DFT results

r²SCAN run on EuCuF6 in R-3 finished: Cu–F nearest-neighbor distance = 1.88 angstrom, Eu–F nearest-neighbor distance = 2.24 angstrom
r²SCAN run on TlNpSbO6 in Imma finished: magnetic moment = 0.00 μB per atom
r²SCAN run on trigonal Sn2PdBa3O9 in P-3m1 finished: EFG tensor eigenvalue Vzz for Sn = 0.107 ×10²¹ V/m², EFG asymmetry (Sn) = 0.00
r²SCAN shifted to the HSE06 gap run on orthorhombic Ho2EuS4 in Pnma (remark: 4f levels left out) finished: calculated absorption onset energy minus bandgap = 0.00 eV, absorption threshold for vertical transitions at α = 10 μm⁻¹ = 2.65 eV, direct absorption coefficient at 589 nm = 7.6 per μm, photovoltaic efficiency limit of a 0.5 μm film from direct optical transitions = 29.8 %
HSE06 run on tetragonal GaZn2AgTe4 in I-42m finished: calculated band gap = 1.74 eV
r²SCAN run on Ca2Zn3Sn in Fmmm finished: average net Bader charge per Ca atom = 1.36 e, average net Bader charge per Zn atom = -0.53 e, average net Bader charge per Sn atom = -1.15 e
r²SCAN run on cubic Be13Sr in Fm-3c finished: C11 = 264 GPa, C12 = 11.6 GPa, C44 = 116 GPa
r²SCAN+rVV10 run on BaErCuSe3 in Cmcm finished: energy offset between the first and second valence bands = 0.03 eV